Task: estimate the PBEsol ΔSCF on r2SCAN+rVV10 geometries result for a surface Ir atom (bonded to 9 Ir, and to N of the adsorbate; 1.2 Å below the adsorbate-free surface's top heavy atom) beside intact adsorbed NH3 on Ir(111), with a quarter layer of O in fcc hollows (2×2) (coverage 0.98 per nm²).
Answer: Ir 4f7/2 BE (vs. E_F, one-point calibration to experiment) 60.57 eV and Ir 4f7/2 core-level shift with respect to the substrate line -0.23 eV

Q: What does PBEsol ΔSCF on r2SCAN+rVV10 geometries give for an Ir atom (in C10H14IrO4; bonded to 3 O, and to 3 O of the surface) of the adsorbed product of the step O-H* + Ir(acac)3 → O-Ir(acac)2* + Hacac on (0001)-oriented α-Al2O3 with its surface hydroxylated to 15.3 bridging OH per nm² (at a coverage of 0.73/nm²) (remark: its lab check passed, but had no case like this; its calibration, in a metal, may not carry over; the product may have lower forms; less sure for a transition metal in a compound)?
A: The Ir 4f7/2 XPS binding energy referred to the vacuum level of the surface before adsorption and calibrated to a single measured peak is 66.26 eV.